We ran PBE on GdPd2Pb (Fm-3m) and found that its largest atomic moment is 6.96 μB, its magnetisation is 0.00 T, its size of the spin polarisation at Fermi level is 0.0 % and its lead of parallel spins over the best other order is -2 meV per magnetic atom.

We ran r²SCAN on the nickel titanium sulfide Ni2TiS4 (C2/m) and found that its largest atomic moment is 1.18 μB, its magnetisation is 0.00 T, its size of the spin polarisation at Fermi level is 0.0 % and its lead of parallel spins over the best other order is -93 meV per magnetic atom.